Computed values

Compound, Symmetry, Case, Method, Remark, Calculated min. direct gap [eV], measured
molybdenum sulfoselenide, "P-3m1, trigonal", "(0001) biaxial strain, ε = +1.2%", GLLB-SC, -, 1.694, -
wurtzite GaAs, P63mc, -, PBE, doubtful: the gap is so narrow that the bands may be crossed or inverted, 0.071, "GaAs (cubic, F-43m): band gap 1.4 eV (298 K)"
LuSH, "P4/nmm, tetragonal", -, LDA (VWN), -, 0.229, -
GaAl2P3, "C222, orthorhombic", "(010) biaxial strain, ε_∥ = -3%, ε_⊥ = 0", PBE0@PBE, -, 2.686, -
CaS, Fm-3m, on the lattice of SrS, HSE06, -, 4.261, "unstrained CaS (NaCl structure, Fm-3m): smallest direct gap 5.34 eV (2 K, at X)"
CdTeMoO6, -, 2D form, HSE06@PBE, -, 4.893, -
ordered Hg0.5Zn0.5Te, "P-4m2, tetragonal", -, mBJ, -, 0.912, -
SrMgS2, "R-3m, rhombohedral", under uniaxial strain of -1% in the [11-20] direction, HSE06@PBE, -, 4.111, -
CsH2SbO4, P21, -, revPBE, -, 2.773, -
ordered Cd0.5Mg0.5CS3, "R-3, rhombohedral", "(0001) biaxial strain, ε = +0.5%", HSE06@PBE, -, 2.262, -
B2AsSb, "R3m, rhombohedral", -, PBE0@PBE, -, 2.722, -
Pb2ZrTiO6, Amm2, +4.5% biaxial strain in the (001) plane, GLLB-SC, -, 4.420, -
wurtzite aluminum monophosphide, "P63mc, hexagonal", -, WC, -, 2.270, AlP (F-43m): smallest direct gap 3.62 eV
cubic CsGeBr3, Pm-3m, -, PBEsol0, -, 2.111, -
ordered In0.75Al0.25N, "Cmmm, orthorhombic", -, GW (G0W0 from PBE), -, 0.831, -
PbSn4Te5, "I4/mmm, tetragonal", -, r²SCAN+rVV10, -, 0.277, -
AgCu3O2, "Cmce, orthorhombic", -, PBE0, -, 2.607, -
wurtzite MgO, P63mc, -2.4% uniaxial strain along [1-100], PBE0@PBE, -, 5.905, unstrained MgO (Fm-3m): band gap 7.7 eV (approximate)
Sc2ZnSiO6, "P-6m2, hexagonal", -, HSE06, -, 1.971, -
ordered Sr0.5Ba0.5Hf0.5Ti0.5O3, "P4/mmm, tetragonal", lattice parameters set to SrBaHfZrO6 values, LDA, -, 1.887, -
aluminium nitride, -, -, HSE06@PBE, -, 5.618, "band gap 6.2 eV (2H, direct)"
GeSiS4, I-4, -1.5% uniaxial strain along [001], PBE0@PBE, -, 4.367, -
ScBiO3, Cc, -, HSE03, -, 3.727, -
ordered W0.75Mo0.25O3, "I4mm, tetragonal", under uniaxial strain of -1.6% in the [110] direction, LDA, -, 0.165, -